r2SCAN+rVV10 predicts that Na₂BCl₅ in Cm has a calculated direct band gap of 4.71 eV.